1. NiAg2Al3 (P-6m2), neutral Al vacancy (3-fold site), 24-atom cell: r²SCAN average outward relaxation of the first-neighbor shell around the defect 0.002 Å, maximum change in position of a host atom 0.044 Å
2. (10-10) Co1 Ti5 surface (P63/mmc, no. 194), film thickness 4.7 Å: r²SCAN E_surf 1.84 J/m²
3. (100) ytterbium nickel borocarbide surface (I4/mmm, no. 139), film thickness 3.5 Å: MS0 density of states within about 0.2 eV of the Fermi energy 0.400 states/eV per atom
4. Ca1 I6 Sr2, V_I^0 defect (next to 3 Sr) in a sheet, 45-atom cell, chemical potentials of the pure elements: MACE-MPA-0 (machine-learned potential) defect formation energy 3.13 eV
5. (11-20) As1 Cu1 Sr1 surface (P-6m2, no. 187), film thickness 4.2 Å: r²SCAN average nearest-neighbor distance 2.521 Å, film thickness measured between the outermost atomic centers 2.023 Å, minimum nearest-neighbour distance 2.277 Å
6. H2 Li1 N1, V_Li^0 defect in a sheet, 48-atom cell, chemical potentials of the pure elements: GGA-PBEsol defect formation energy 3.06 eV
7. (110) Mg3 Rh1 Sc4 surface (P4/mmm, no. 123), film thickness 6.9 Å: r²SCAN E_vac − E_F 3.50 eV
8. (001) Ba1 In6 Pt4 surface (I-42m, no. 121), film thickness 10.0 Å: HSE (remark: doubtful: it includes the strain energy of another functional's geometry) E_surf 1.10 J/m²